Computed values

With r²SCAN, we obtain for Mg3TiPt4 (P4/mmm) an interband ε2 (3 eV) of 12 and an interband ε2 (5 eV) of 7.8. Calculations on Ca3Pd6Sn5 (Pmmn) with r²SCAN yield a mean Bader charge (Ca) of 1.41 e, a mean Bader charge (Pd) of -0.79 e and a mean Bader charge (Sn) of 0.10 e. Calculations on gadolinium cobalt aluminum germanide (Gd₃CoAl₃Ge₂) (P6̄2m, #189) with r²SCAN yield an electrons per atom (filled shells, Gd 5d) of 2.3, a band centre from the Fermi level (filled shells, Gd 5d) of -2.55 eV, an electrons per atom (filled shells, Gd 4f) of 7.0, a band centre from the Fermi level (filled shells, Gd 4f) of -5.15 eV, an electrons per atom (filled shells, Co 3d) of 7.9 and a band centre from the Fermi level (filled shells, Co 3d) of -1.82 eV. With r²SCAN, we obtain for dysprosium palladium germanide (DyPdGe) (Pmmn, #59) a plasma frequency of 3.16 eV, a rms Fermi velocity of 4.87 ×10⁵ m/s, a resistivity times mean free path of 25.6 ×10⁻¹⁶ Ω m², a lowest plasma frequency of 2.62 eV, a highest plasma frequency of 3.78 eV and a resistivity times mean free path along best axis of 18.9 ×10⁻¹⁶ Ω m².